First-principles data

amorphous In-Ga-Zn-O (In:Ga:Zn = 3:1:1), O atom (neighbours In at 2.12 Å (which has 5 O), In at 2.21 Å (4 O), In at 2.23 Å (6 O), In at 2.24 Å (6 O); 2.43 Å from the defect) at an O vacancy with one H 3.0 Å away (charge 0; as H on metal; the missing O was bonded to 2 In, 1 Ga and 1 Zn; the metals nearest to the vacant site are In at 2.0 Å, In at 2.1 Å, In at 2.5 Å, Zn at 2.6 Å and Ga at 3.2 Å) by r²SCAN (remark: a learned potential made the glass; this form is never the stable one in HSE06) → net s spin on the atom (in its PAW sphere) 0.007 electrons, net p spin on the atom (in its PAW sphere) 0.068 electrons
amorphous In-Ga oxide (In:Ga = 1:5), O atom (neighbours Ga at 1.84 Å (which has 4 O), Ga at 1.88 Å (5 O), In at 2.09 Å (4 O); 2.92 Å from the defect) at an O vacancy with one H 3.9 Å away (charge 0; as H on metal; the missing O was bonded to 1 In and 2 Ga; the metals nearest to the vacant site are Ga at 1.8 Å, In at 1.8 Å, Ga at 2.3 Å, In at 3.3 Å and Ga at 3.5 Å) by HSE06 on r2SCAN geometries (remark: a learned potential made the glass; this form is never the stable one in HSE06) → net s spin on the atom (in its PAW sphere) 0.006 electrons, net p spin on the atom (in its PAW sphere) 0.057 electrons
amorphous Ga₂O₃, Ga atom (neighbours O at 1.82, 1.84, 1.85 and 1.91 Å; nearest metal Ga at 2.89 Å; 3.97 Å from the defect) at an O vacancy holding one H (charge 0; as H on metal; the missing O was bonded to 3 Ga; nearest metals Ga at 1.8 Å, Ga at 2.3 Å, Ga at 2.8 Å, Ga at 3.1 Å and Ga at 3.6 Å) by HSE06 on r2SCAN geometries (remark: a learned potential made the glass; this form is never the stable one in HSE06) → net s spin on the atom (in its PAW sphere) 0.012 electrons, net p spin on the atom (in its PAW sphere) 0.012 electrons, net d spin on the atom (in its PAW sphere) 0.001 electrons
amorphous InGaZnO4 of low density (5.53 g/cm³), H atom (neighbours In at 1.78 Å (which has 3 O); nearest O at 2.73 and 2.77 Å) at an O vacancy with one H 2.6 Å away (charge 0; as H on metal; the missing O was bonded to 4 In; the metals nearest to the vacant site are In at 2.1 Å, In at 2.2 Å, In at 2.6 Å, In at 2.7 Å and Ga at 3.6 Å) by LAK on r2SCAN geometries (remark: a learned potential made the glass; this form is never the stable one in HSE06) → net s spin on the atom (in its PAW sphere) 0.016 electrons
amorphous gallium-zinc oxide (1:1 Ga:Zn), Ga atom (neighbours O at 1.83 and 1.89 Å; H at 1.56 Å; nearest metal Zn at 2.54 Å; 1.56 Å from the defect) with the most spin in its sphere at an O vacancy with one H 2.5 Å away (charge 0; as H on metal; the missing O was bonded to 1 Ga and 2 Zn; the metals nearest to the vacant site are Ga at 1.6 Å, Zn at 1.7 Å, Zn at 2.3 Å, Ga at 3.2 Å and Ga at 3.4 Å) by r²SCAN (remark: a learned potential made the glass; this form is never the stable one in HSE06) → net s spin on the atom (in its PAW sphere) 0.036 electrons, net p spin on the atom (in its PAW sphere) 0.114 electrons, net d spin on the atom (in its PAW sphere) 0.013 electrons
amorphous In-Ga-Zn oxide (In:Ga:Zn = 2:3:1), Ga atom (neighbours O at 1.81, 1.85 and 1.85 Å; nearest metal In at 2.97 Å; 1.63 Å from the defect) at an O vacancy with one H 2.3 Å away (charge 0; as H on metal; the missing O was bonded to 2 In and 1 Ga; the metals nearest to the vacant site are Ga at 1.6 Å, In at 1.9 Å, In at 3.3 Å, In at 3.4 Å and Ga at 3.6 Å) by r²SCAN (remark: a learned potential made the glass; this form is never the stable one in HSE06) → net s spin on the atom (in its PAW sphere) 0.050 electrons, net p spin on the atom (in its PAW sphere) 0.077 electrons, net d spin on the atom (in its PAW sphere) 0.017 electrons
amorphous gallium-zinc oxide (5:1 Ga:Zn), O atom (neighbours Ga at 1.84 Å (which has 3 O), Ga at 1.87 Å (4 O), Ga at 1.94 Å (5 O); 2.93 Å from the defect) at an O vacancy with one H 2.5 Å away (charge 0; as H on metal; the missing O was bonded to 2 Ga and 1 Zn; the metals nearest to the vacant site are Ga at 1.7 Å, Ga at 1.8 Å, Zn at 2.4 Å, Ga at 2.9 Å and Ga at 3.1 Å) by HSE06 on r2SCAN geometries (remark: a learned potential made the glass; this form is never the stable one in HSE06) → net s spin on the atom (in its PAW sphere) 0.005 electrons, net p spin on the atom (in its PAW sphere) 0.054 electrons
amorphous In-Ga-Zn oxide (In:Ga:Zn = 2:1:3), Zn atom (neighbours O at 1.92, 1.96 and 2.08 Å; nearest metal Zn at 2.64 Å; 1.59 Å from the defect) with the most spin in its sphere at an O vacancy with one H 3.5 Å away (charge 0; as H on metal; the missing O was bonded to 1 Ga and 3 Zn; the metals nearest to the vacant site are Zn at 1.6 Å, Zn at 2.0 Å, Zn at 2.0 Å, Zn at 2.2 Å and Zn at 3.2 Å) by LAK on r2SCAN geometries (remark: a learned potential made the glass; this form is never the stable one in HSE06) → net s spin on the atom (in its PAW sphere) 0.074 electrons, net p spin on the atom (in its PAW sphere) 0.068 electrons, net d spin on the atom (in its PAW sphere) -0.008 electrons
amorphous In-Ga-Zn-O (In:Ga:Zn = 2:1:1), In atom (neighbours O at 2.12, 2.13, 2.17, 2.17, 2.19 and 2.61 Å; nearest metal Ga at 3.04 Å; 4.5 Å from the defect) at an O vacancy with one H 2.0 Å away (charge 0; as H on metal; the missing O was bonded to 1 In, 1 Ga and 1 Zn; the metals nearest to the vacant site are Ga at 1.7 Å, In at 2.3 Å, Zn at 2.6 Å, Zn at 2.9 Å and Ga at 3.4 Å) by LAK on r2SCAN geometries (remark: a learned potential made the glass; this form is never the stable one in HSE06) → net s spin on the atom (in its PAW sphere) 0.001 electrons, net p spin on the atom (in its PAW sphere) 0.000 electrons, net d spin on the atom (in its PAW sphere) 0.000 electrons
amorphous indium-zinc oxide (1:5 In:Zn), Zn atom (neighbours O at 1.97, 1.97, 1.99 and 2.04 Å; nearest metal Zn at 2.93 Å; 4.66 Å from the defect) at an O vacancy with one H 2.1 Å away (charge 0; as H on metal; the missing O was bonded to 4 Zn; the metals nearest to the vacant site are Zn at 1.9 Å, Zn at 2.0 Å, Zn at 2.1 Å, Zn at 2.4 Å and Zn at 2.7 Å) by HSE06 on r2SCAN geometries (remark: a learned potential made the glass; it may ionize in a larger cell; this form is never the stable one in HSE06) → net s spin on the atom (in its PAW sphere) 0.004 electrons, net p spin on the atom (in its PAW sphere) 0.002 electrons, net d spin on the atom (in its PAW sphere) 0.000 electrons
amorphous gallium-zinc oxide (1:2 Ga:Zn), O atom (neighbours Ga at 1.88 Å (which has 3 O), Zn at 1.93 Å (4 O), Zn at 2.00 Å (5 O), Zn at 2.09 Å (4 O); 2.92 Å from the defect) at an O vacancy holding one H (charge 0; as H on metal; the missing O was bonded to 1 Ga and 2 Zn; nearest metals Zn at 1.7 Å, Ga at 1.9 Å, Zn at 2.3 Å, Zn at 3.2 Å and Zn at 3.4 Å) by HSE06 on r2SCAN geometries (remark: a learned potential made the glass; it may ionize in a larger cell; this form is never the stable one in HSE06) → net s spin on the atom (in its PAW sphere) 0.008 electrons, net p spin on the atom (in its PAW sphere) 0.044 electrons
amorphous Ga-Zn oxide (Ga:Zn = 1:5), Zn atom (neighbours O at 1.96, 2.00 and 2.09 Å; nearest metal Zn at 2.75 Å; 2.11 Å from the defect) with the most spin in its sphere at an O vacancy holding one H (charge 0; as H on metal; the missing O was bonded to 4 Zn; nearest metals Zn at 2.0 Å, Zn at 2.0 Å, Zn at 2.1 Å, Zn at 2.3 Å and Zn at 3.5 Å) by r²SCAN (remark: a learned potential made the glass; it may ionize in a larger cell; this form is never the stable one in HSE06) → net s spin on the atom (in its PAW sphere) 0.075 electrons, net p spin on the atom (in its PAW sphere) 0.054 electrons, net d spin on the atom (in its PAW sphere) 0.008 electrons
amorphous gallium-zinc oxide (2:1 Ga:Zn), O atom (neighbours Ga at 1.90 Å (which has 3 O), Zn at 1.99 Å (4 O), Ga at 2.14 Å (5 O), Zn at 2.15 Å (4 O); 5.56 Å from the defect) at an O vacancy holding one H (charge 0; as H on metal; the missing O was bonded to 2 Ga and 1 Zn; nearest metals Ga at 1.8 Å, Ga at 1.8 Å, Zn at 2.2 Å, Ga at 3.0 Å and Zn at 3.1 Å) by HSE06 on r2SCAN geometries (remark: a learned potential made the glass; this form is never the stable one in HSE06) → net s spin on the atom (in its PAW sphere) 0.006 electrons, net p spin on the atom (in its PAW sphere) 0.048 electrons
amorphous In-Ga-Zn oxide (In:Ga:Zn = 1:1:2), In atom (neighbours O at 2.07, 2.15, 2.18, 2.22, 2.23 and 2.33 Å; nearest metal Zn at 2.99 Å; 4.77 Å from the defect) at an O vacancy holding one H (charge 0; as H on metal; the missing O was bonded to 2 In and 2 Zn; nearest metals In at 2.0 Å, Zn at 2.1 Å, In at 2.2 Å, Zn at 2.2 Å and Zn at 3.5 Å) by LAK on r2SCAN geometries (remark: a learned potential made the glass; this form is never the stable one in HSE06) → net s spin on the atom (in its PAW sphere) 0.002 electrons, net p spin on the atom (in its PAW sphere) 0.000 electrons, net d spin on the atom (in its PAW sphere) 0.000 electrons
amorphous In-Ga-Zn-O (In:Ga:Zn = 2:1:2), In atom (neighbours O at 2.07, 2.08, 2.15, 2.20 and 2.21 Å; nearest metal Zn at 2.97 Å; 7.35 Å from the defect) at an O vacancy holding one H (charge 0; as H on metal; the missing O was bonded to 2 Ga and 1 Zn; nearest metals Ga at 1.7 Å, Zn at 1.9 Å, Ga at 2.3 Å, Zn at 3.0 Å and In at 3.4 Å) by LAK on r2SCAN geometries (remark: a learned potential made the glass; it may ionize in a larger cell; this form is never the stable one in HSE06) → net s spin on the atom (in its PAW sphere) 0.002 electrons, net p spin on the atom (in its PAW sphere) 0.000 electrons, net d spin on the atom (in its PAW sphere) 0.000 electrons
amorphous In-Ga-Zn oxide (In:Ga:Zn = 10:1:1), In atom (neighbours O at 2.09, 2.09 and 2.18 Å; H at 2.00 Å; nearest metal In at 2.98 Å; 1.88 Å from the defect) with the most spin in its sphere at an O vacancy holding one H (charge 0; as H on metal; the missing O was bonded to 4 In; nearest metals In at 1.9 Å, In at 2.0 Å, In at 2.5 Å, In at 2.9 Å and In at 4.1 Å) by LAK on r2SCAN geometries (remark: a learned potential made the glass; it may ionize in a larger cell; this form is never the stable one in HSE06) → net s spin on the atom (in its PAW sphere) 0.061 electrons, net p spin on the atom (in its PAW sphere) 0.067 electrons, net d spin on the atom (in its PAW sphere) 0.009 electrons
amorphous In-Ga-Zn oxide (In:Ga:Zn = 5:1:3), O atom (neighbours In at 2.09 Å (which has 5 O), In at 2.09 Å (4 O), In at 2.20 Å (6 O), Zn at 2.21 Å (5 O); 2.74 Å from the defect) at an O vacancy with one H 2.3 Å away (charge 0; as H on metal; the missing O was bonded to 3 In and 1 Zn; the metals nearest to the vacant site are In at 1.9 Å, In at 2.0 Å, In at 2.7 Å, Zn at 2.7 Å and In at 3.4 Å) by LAK on r2SCAN geometries (remark: a learned potential made the glass; the structure isn't a minimum in HSE06; this form is never the stable one in HSE06) → net s spin on the atom (in its PAW sphere) 0.004 electrons, net p spin on the atom (in its PAW sphere) 0.051 electrons
amorphous In-Zn oxide (In:Zn = 2:1), H atom (neighbours In at 1.90 Å (which has 3 O), In at 2.00 Å (5 O); nearest O at 2.80 and 2.85 Å) at an O vacancy holding one H (charge 0; as H on metal; the missing O was bonded to 3 In; nearest metals In at 1.8 Å, In at 2.3 Å, In at 2.3 Å, Zn at 3.1 Å and In at 3.5 Å) by r²SCAN (remark: a learned potential made the glass; it may ionize in a larger cell; this form is never the stable one in HSE06) → net s spin on the atom (in its PAW sphere) 0.058 electrons
amorphous In-Ga-Zn-O (In:Ga:Zn = 1:3:6), Zn atom (neighbours O at 1.88, 1.88 and 1.90 Å; nearest metal Zn at 2.80 Å; 1.69 Å from the defect) at an O vacancy with one H 4.0 Å away (charge 0; as H on metal; the missing O was bonded to 1 Ga and 3 Zn; the metals nearest to the vacant site are Zn at 1.6 Å, Zn at 1.7 Å, Zn at 1.8 Å, Zn at 3.5 Å and Zn at 3.5 Å) by LAK on r2SCAN geometries (remark: a learned potential made the glass; this form is never the stable one in HSE06) → net s spin on the atom (in its PAW sphere) -0.005 electrons, net p spin on the atom (in its PAW sphere) 0.005 electrons, net d spin on the atom (in its PAW sphere) 0.016 electrons
amorphous In-Ga-Zn oxide (In:Ga:Zn = 3:2:1), In atom (neighbours O at 2.05, 2.10, 2.12, 2.14 and 2.19 Å; nearest metal Ga at 3.09 Å; 3.77 Å from the defect) at an O vacancy holding one H (charge 0; as H on metal; the missing O was bonded to 1 In, 1 Ga and 2 Zn; nearest metals Zn at 1.9 Å, Ga at 1.9 Å, Zn at 2.4 Å, In at 2.4 Å and Ga at 2.6 Å) by HSE06 on r2SCAN geometries (remark: a learned potential made the glass; this form is never the stable one in HSE06) → net s spin on the atom (in its PAW sphere) 0.001 electrons, net p spin on the atom (in its PAW sphere) 0.001 electrons, net d spin on the atom (in its PAW sphere) 0.001 electrons
amorphous indium-zinc oxide (1:3 In:Zn), Zn atom (neighbours O at 1.85, 1.87 and 2.04 Å; nearest metal Zn at 2.87 Å; 2.71 Å from the defect) at an O vacancy holding one H (charge 0; as H on metal; the missing O was bonded to 4 Zn; nearest metals Zn at 1.9 Å, Zn at 2.1 Å, Zn at 2.1 Å, Zn at 2.7 Å and Zn at 3.3 Å) by LAK on r2SCAN geometries (remark: a learned potential made the glass; the structure isn't a minimum in HSE06; it may ionize in a larger cell; this form is never the stable one in HSE06) → net s spin on the atom (in its PAW sphere) 0.020 electrons, net p spin on the atom (in its PAW sphere) 0.034 electrons, net d spin on the atom (in its PAW sphere) 0.015 electrons